[DFT (PBEsol)] MgZn2WN4 (I-42m), (100) surface, 11.7 Å film: electron affinity (EA) = 5.45 eV